Cu2Te3 (C2/m, No. 12), (20-1) surface
functional: r²SCAN+rVV10
work function: 4.79 eV

Al3Cr (I4/mmm, No. 139), (110) surface
functional: DFT (r2SCAN)
work function: 4.36 eV

TaCo2B2 (I4/mmm), (114) surface, no spin
functional: DFT (r2SCAN)
work function: 4.58 eV

C3Cr2V2 (Cmcm, No. 63), (130) surface
functional: DFT (r2SCAN)
work function: 4.34 eV

Ge6Os7Sc4 (Im-3m, No. 229), (211) surface
functional: DFT (r2SCAN)
work function: 4.15 eV

hexagonal GeMn3, (30-31) surface
functional: DFT (r2SCAN)
work function: 4.26 eV

Ag9Al2Ca (I41/amd, No. 141), (210) surface
functional: DFT (r2SCAN)
work function: 4.17 eV

Au4MgPd4 (I4/mmm, No. 139), (110) surface
functional: DFT (r2SCAN)
work function: 5.05 eV

Fe4MnTi (P-3m1, No. 164), (11-21) surface
functional: DFT (r2SCAN)
work function: 3.88 eV

FeGa3Mn2 (P4/mmm, No. 123), (102) surface
functional: DFT (r2SCAN)
work function: 4.39 eV

AlCoGa4 (I4/mcm, No. 140), (100) surface, NSP calculation
functional: DFT-PBEsol
work function: 4.30 eV

MnAu (P4/mmm), (101) surface
functional: DFT (r2SCAN)
work function: 4.31 eV